DFT results

| Compound | System | Method | Remark | C_Q(¹⁷O) [MHz] |
|---|---|---|---|---|
| amorphous multicomponent oxide with In, Ga and Zn cations in a mole ratio of 3:1:1 | O atom (bonded to 1 In and 2 Ga at 1.82 to 2.13 Å), melt-quench model no. 1, without defects | HSE06 on r2SCAN geometries | such values missed their lab check; a learned potential made the glass | 3.97 |
| amorphous InGaZnO$_{4}$ | O atom (bonded to 3 In; 3.17 Å from the defect) at an O vacancy (charge 0; the missing O was bonded to 2 In and 1 Ga; nearest metals Ga at 1.7 Å, In at 1.9 Å, In at 2.7 Å, In at 3.5 Å and In at 3.6 Å) | HSE06 on r2SCAN geometries | such values missed their lab check; a learned potential made the glass | 5.66 |